Simulation summary

- Pd6TeS5 (space group R32): LDA (remark: doubtful: it includes the strain energy of another functional's geometry) energy of mixing from PdTe and PdS in the P63/mmc structure 33.29 meV/atom